{"formula": "polar orthorhombic Pca2₁ Hf0.5Zr0.5O2 with an O vacancy at the 180° domain wall on (100)", "case": "for a defect in the 0 charge state on the 4-fold oxygen site at (0.25, 0.25, 0.25) of the nonpolar parent cell, one per 51 Å² of wall, cation layers alternating along c, tetragonal distortion unreversed, polar layers in registry, wall advancing without O leaving its cation tetrahedron", "xc": "r²SCAN+rVV10", "remark": "not checked against measurements; depends on the cell's width", "barrier for the same area of wall without the defect [eV]": 0.281}
{"formula": "Sr_Hf–V_O pair at the 180° domain wall lying in the (010) plane of the polar o-phase (Pca2₁) of Hf0.5Zr0.5O2", "case": "tetragonal pattern maintained, in-register polar layers, cation planes alternating along the c axis, defect charge 0, sites (0, 0, 0) and (0.25, -0.25, 0.25) in nonpolar parent coordinates, O site with CN = 3, DW area per defect 53 Å², DW motion keeping each O in its cation tetrahedron", "xc": "r²SCAN+rVV10", "remark": "not checked against measurements", "barrier for the same area of wall without the defect [eV]": 0.141}
{"formula": "wurtzite AlN with a V_Al–O_N pair at the 180° (11-20) domain boundary", "case": "IDB in the armchair configuration, complex in the -2 charge state occupying (0.333, 0.667, 0) and (0.333, 0.667, -0.5) of the nonpolar parent structure, one every 107 Å² of wall, wall moves with no bowing or kinks allowed", "xc": "r²SCAN+rVV10", "remark": "not checked against measurements", "barrier for the same area of wall without the defect [eV]": 2.042}
{"formula": "N substituting for O at the 180° domain wall on (010) in ferroelectric orthorhombic (Pca2_1) Hf0.5Zr0.5O2", "case": "with the tetragonal pattern reversed and the polar layers in register, which is locally Pbca, cations ordered in planes that alternate along c, at +1% biaxial strain across the polar axis, charge -1, defect at (0.25, 0.75, 0.25) of the non-polar parent's cell, 3-fold O site, one defect per 53 Å² of wall, wall moving with oxygen crossing the cation plane", "xc": "r²SCAN on r²SCAN+rVV10 geometries", "remark": "not checked against measurements", "barrier for the same area of wall without the defect [eV]": 0.820}
{"formula": "Ti_Zn at the 180° domain wall parallel to (21-30) in hexagonal wurtzite ZnO", "case": "kinked IDB*, kink spacing 2½ cells, migrating by kink motion, charge state +2, one defect per 89 Å² of wall", "xc": "LDA on r²SCAN+rVV10 geometries", "remark": "not checked against measurements", "barrier for the same area of wall without the defect [eV]": 0.524}
{"formula": "substitutional K_Pb at the 180° domain boundary on (100) in tetragonal PbTiO3", "case": "epitaxially strained to SrTiO3 (a and b fixed), charge state q = -1, defect at fractional coordinates (0, 0, 0) of the non-polar parent cell, one defect per 65 Å² of wall, planar wall motion", "xc": "r²SCAN+rVV10", "remark": "not checked against measurements", "barrier for the same area of wall without the defect [eV]": 0.317}
{"formula": "Y in place of Zr paired with a vacancy of O at the 180° domain wall on (010) in polar orthorhombic (Pca21) ZrO2", "case": "with the tetragonal pattern kept and the polar layers in register, charge +1, defect at (0, 0, 0) and (-0.25, -0.25, -0.25) of the non-polar parent's cell, 3-fold O site, one defect per 54 Å² of wall, wall moving with oxygen staying in its cation tetrahedron", "xc": "r²SCAN+rVV10", "remark": "not checked against measurements", "barrier for the same area of wall without the defect [eV]": 0.096}
{"formula": "Hf_Al at the 180° domain wall parallel to (21-30) in hexagonal wurtzite AlN", "case": "kinked IDB*, kink spacing 2½ cells, migrating by kink motion, charge state +1, one defect per 82 Å² of wall", "xc": "PBEsol on r²SCAN+rVV10 geometries", "remark": "not checked against measurements", "barrier for the same area of wall without the defect [eV]": 0.940}
{"formula": "wurtzite AlN with Y on an Al site and O on an N site, paired, at the 180° domain wall on (10-10)", "case": "IDB* zigzag wall, q = +1, defect sites (0.333, 0.667, 0) and (0.333, 0.667, -0.5) in the paraelectric reference cell, 93 Å² of wall per defect, wall kept planar as it moves", "xc": "LDA on r²SCAN+rVV10 geometries", "remark": "not checked against measurements", "barrier for the same area of wall without the defect [eV]": 2.976}
{"formula": "F in place of O at the 180° domain wall on (010) in polar orthorhombic (Pca21) HfO2", "case": "with the tetragonal pattern reversed and the polar layers in register, which is locally Pbca, charge +1, defect at (0.25, 0.25, 0.25) of the non-polar parent's cell, 4-fold O site, one defect per 53 Å² of wall, wall moving with oxygen crossing the cation plane", "xc": "r²SCAN on r²SCAN+rVV10 geometries", "remark": "not checked against measurements", "barrier for the same area of wall without the defect [eV]": 0.856}
{"formula": "La substituting for Hf at the 180° domain wall on (010) in ferroelectric orthorhombic (Pca2_1) Hf0.5Zr0.5O2", "case": "tetragonal pattern preserved, polar layers aligned, layered cation ordering alternating along c, charge state -1, defect at (0, 0, 0) in the nonpolar parent cell, one defect per 53 Å² of wall area, wall motion with O remaining inside its cation tetrahedron", "xc": "HSE06 on r²SCAN+rVV10 geometries", "remark": "not checked against measurements", "barrier for the same area of wall without the defect [eV]": 0.145}
{"formula": "Sr substituting for Hf at the 180° domain wall on (010) in ferroelectric orthorhombic (Pca2_1) HfO2", "case": "no sign change of the tetragonal X_2⁻ mode, polar layers in register, net charge -2, defect at fractional position (0, 0, 0) of the nonpolar parent, wall area 53 Å² per defect, wall migration by the shift-inside path (O stays in its cation tetrahedron)", "xc": "LDA on r²SCAN+rVV10 geometries", "remark": "not checked against measurements", "barrier for the same area of wall without the defect [eV]": 0.191}